Calculated properties

PBEsol predicts that a substitutional O dopant in diamond (C) (defect charge +1, spin magnetic moment 1 μ$_B$) (remark: from a small supercell, whose images affect the defect strongly) has a distance from O to C (the 3 nearest C) of 1.55 Å, a stretching force constant between O and C (the 3 nearest C) of 0.6 eV/Å², a distance from O to C (the 4th nearest C) of 2.05 Å and a stretching force constant between O and C (the 4th nearest C) of 3.8 eV/Å².